Calculated properties

At the r2SCAN level, an O atom (bonded to 1 In, 1 Ga and 1 Zn; to 1 In, 1 Ga and 2 Zn without the defect; 2.72 Å from the defect) at interstitial H (charge +1; as a hydroxyl; nearest metals Zn at 2.5 Å, In at 2.5 Å, Ga at 2.7 Å, In at 2.7 Å and In at 2.9 Å) in amorphous InGaZnO_x (In/Ga/Zn molar ratio 2/1/1) (remark: not checked against measurements; a learned potential made the glass; includes a lasting rearrangement of the glass; without the cell's charged background, about 0.2 eV higher per unit of positive charge; with the core hole its sign may differ) shows a ΔE_B(O 1s, initial state) with respect to the pristine-film O average of -0.36 eV and a change in the atom's initial-state O 1s binding energy on introducing the defect of -0.39 eV.
According to r2SCAN, an O atom (bonded to 4 In; 2.89 Å from the defect) at an O vacancy holding one H (charge -1; as H on metal; the missing O was bonded to 2 In and 2 Zn; nearest metals Zn at 1.7 Å, Zn at 2.0 Å, In at 2.3 Å, In at 2.4 Å and Ga at 3.5 Å) in amorphous In-Ga-Zn oxide (In:Ga:Zn = 5:1:3) (remark: not checked against measurements; a learned potential made the glass; it may ionize in a larger cell; metals trap two of the electrons, and in HSE06 such forms are almost never as stable as charge +1; without the cell's charged background, about 0.2 eV higher per unit of positive charge; with the core hole its sign may differ) has a ΔE_B(O 1s, initial state) with respect to the pristine-film O average of 0.44 eV and a change in the atom's initial-state O 1s binding energy on introducing the defect of 0.18 eV.
According to r2SCAN, an O atom (bonded to 2 In, 1 Ga and 1 Zn; 3.13 Å from the defect) at an O vacancy holding one H (charge -1; as H on metal; the missing O was bonded to 1 In, 1 Ga and 1 Zn; nearest metals Ga at 1.8 Å, Zn at 2.5 Å, In at 2.6 Å, Zn at 3.0 Å and In at 3.5 Å) in amorphous In-Ga-Zn oxide (In:Ga:Zn = 4:2:3) (remark: not checked against measurements; a learned potential made the glass; it may ionize in a larger cell; metals trap two of the electrons, and in HSE06 such forms are almost never as stable as charge +1; without the cell's charged background, about 0.2 eV higher per unit of positive charge; with the core hole its sign may differ) has a ΔE_B(O 1s, initial state) with respect to the pristine-film O average of 0.47 eV and a change in the atom's initial-state O 1s binding energy on introducing the defect of 0.20 eV.
At the r2SCAN level, an O atom (bonded to 3 In; 3.34 Å from the defect) at interstitial H (charge -1; as H on metal; nearest metals In at 1.8 Å, In at 2.8 Å, Zn at 2.9 Å, Ga at 3.2 Å and In at 3.2 Å) in amorphous InGaZnO_x (In/Ga/Zn molar ratio 10/1/1) (remark: not checked against measurements; a learned potential made the glass; usually not the lowest form at this charge; includes a lasting rearrangement of the glass; without the cell's charged background, about 0.2 eV higher per unit of positive charge; with the core hole its sign may differ) shows a ΔE_B(O 1s, initial state) with respect to the pristine-film O average of -0.01 eV and a change in the atom's initial-state O 1s binding energy on introducing the defect of -0.18 eV.